First-principles data

crystal	symmetry	system	functional	remark	result
Ga4AlSb5	Cm	-	DFT-LDA	-	volume per atom 27.9 Å3/atom
Ti4MoIr3	#139	-	r2SCAN meta-GGA	-	C33 411.9 GPa; C44 98.96 GPa; Voigt-Reuss-Hill Poisson ratio ν_VRH 0.347; speed of sound (longitudinal, polycrystalline) 5.304 km s⁻¹; polycrystalline shear wave velocity 2.567 km s⁻¹; θD from elastic constants 348.9 K
B5PN2Sb2	#119	-	vdW-DF	-	volume per atom 12.0 Å3/atom
Re3Fe3Ga2	#47	-	MACE-MPA-0 (machine-learned potential)	-	formation energy from the elements 0.12 eV atom⁻¹
Ir5CoAl4	#123	-	DFT (PBEsol)	-	volume per atom 13.2 Å3/atom
CeLaCd3Pb3	#115	-	r2SCAN meta-GGA	-	volume per atom 27.2 Å3/atom
CoNi2Sn8	P-1	-	r2SCAN meta-GGA	-	volume per atom 21.7 Å3/atom
Cr3NbHf2N6	#156	under 10 GPa	rMGGAC	doubtful	magnetization M 0.18 μ_B/atom
ScCrO4	#63	-	r2SCAN meta-GGA	-	magnetization M 0.17 μ_B/atom
CoPdZrSi2	#22	-	HSE06 hybrid DFT	-	calculated band gap 0.00 eV
Mn5PtNi2	#139	-	PET-OMat-S (machine-learned potential)	without LO-TO splitting	highest-frequency Γ mode without LO–TO splitting 253 cm⁻¹
Cu3AsSeS3	#8	-	mBEEF	-	average DOS within approximately ±0.4 eV of the Fermi level 0.213 states/eV per atom